Calculated properties

Crystal; Symmetry; Theory; Mean on site force constant (Cu) [N/m]; Mean on site force constant (Zn) [N/m]; Mean on site force constant (O) [N/m]
Cu2ZnO3; Pmmn; DFT (r2SCAN); 225; 128; 172